[PBEsol on r2SCAN+rVV10 geometries] Al(111)/w-Al0.67Sc0.33N(0001)/Al(111) capacitor in short circuit, 8 cation planes thick, ordered alloy with zigzag chains of the rarer cation, fcc Al strained to fit the film, abrupt single-domain model, polarized from bottom to top, with one N vacancy in the layer of cation plane 5 from the bottom, one per 55 Å², neutral cell (remark: not checked against measurements; an electrode reconstructed): vacancy creation energy referred to N2 at 0 K, with no correction = 4.43 eV
[LDA on r2SCAN+rVV10 geometries] shorted Hf0.5Zr0.5O2-based FeCAP (Pca21 phase, (111) orientation) with Ir(111) electrodes, 6 cation planes thick, ordered alloy, fcc Ir strained to fit the film, abrupt single-domain model, polarization counted from cubic fluorite, polarized from bottom to top, with one O vacancy just under cation plane 3 from the bottom (by its place in the cubic fluorite), on a site that is fourfold in the bulk, one per 45 Å², neutral cell (remark: not checked against measurements; includes a local reversal of the film's polarization; includes a change in the film far from the defect): vacancy creation energy referred to O2 at 0 K, with no correction = 6.25 eV
[spin-polarized r2SCAN+rVV10 on geometries relaxed without spin] short-circuited MIM structure (insulator: wurtzite AlN(0001), electrodes: RuAl(110)), 8 cation planes thick, CsCl-type RuAl strained to fit the film, abrupt single-domain model, polarized from bottom to top, with one N vacancy in the outermost layer at the top interface, one per 83 Å², neutral cell (remark: not checked against measurements; the electrode is strained by up to 6.2%; an electrode reconstructed): vacancy creation energy referred to N2 at 0 K, with no correction = 3.11 eV
[PBEsol with a finer k-mesh on r2SCAN+rVV10 geometries] a shorted capacitor of polar (Pca21) HfO2 (111) between Ru(0001) electrodes, 6 cation planes thick, hcp Ru strained to fit the film, abrupt single-domain model, polarization counted from cubic fluorite, polarized from bottom to top, with one O vacancy just above cation plane 4 from the bottom (by its place in the cubic fluorite), on a site that is fourfold in the bulk, one per 45 Å², neutral cell (remark: not checked against measurements): vacancy creation energy referred to O2 at 0 K, with no correction = 6.20 eV
[RPBE on r2SCAN+rVV10 geometries] a shorted capacitor of polar (Pca21) Hf0.5Zr0.5O2 (111) between Pt(111) electrodes, 6 cation planes thick, ordered alloy, fcc Pt strained to fit the film, abrupt single-domain model, polarization counted from cubic fluorite, polarized from bottom to top, with one O vacancy just under cation plane 3 from the bottom (by its place in the cubic fluorite), on a site that is fourfold in the bulk, one per 45 Å², neutral cell (remark: not checked against measurements; an electrode reconstructed; includes a local reversal of the film's polarization; includes a change in the film far from the defect; includes a slide or shear of the stack; includes the electrode's rearranging): vacancy creation energy referred to O2 at 0 K, with no correction = 3.39 eV
[PBEsol with a finer k-mesh on r2SCAN+rVV10 geometries] short-circuited NiSi2(001)/wz-AlN(0001)/NiSi2(001) heterostructure with each electrode terminated by its Ni plane, 8 cation planes thick, fluorite-type NiSi2 strained to fit the film, abrupt single-domain model, polarized from bottom to top, with one N vacancy in the outermost layer at the top interface, one per 75 Å², neutral cell (remark: not checked against measurements; an electrode reconstructed): vacancy creation energy referred to N2 at 0 K, with no correction = 3.17 eV